[hybrid DFT (HSE06)] tetragonal Cs₂NaLaAs₂ (P4̄m2): calculated smallest direct band-gap energy Eg,dir = 1.97 eV
[DFT (r2SCAN)] rhombohedral K₃PrS₃ (R3̄c) (remark: 4f levels left out): calculated smallest direct band-gap energy Eg,dir = 2.58 eV
[hybrid DFT (HSE06)] orthorhombic SrCaRhH₅ (Imm2): calculated smallest direct band-gap energy Eg,dir = 1.38 eV
[r²SCAN+U] triclinic Li₂MnFeO₄ (P1̄): calculated smallest direct band-gap energy Eg,dir = 1.87 eV
[DFT (PBE)] Eu2VI4Br2 (C2/m): calculated smallest direct band-gap energy Eg,dir = 0.40 eV
[r²SCAN+U] monoclinic Na₂CuMnO₄ (C2/m): calculated smallest direct band-gap energy Eg,dir = 1.32 eV
[r²SCAN+U] monoclinic LiSrNiF₆ (Cc): calculated smallest direct band-gap energy Eg,dir = 1.33 eV
[r²SCAN+U] Fe4VO8 (C2/m): calculated smallest direct band-gap energy Eg,dir = 1.11 eV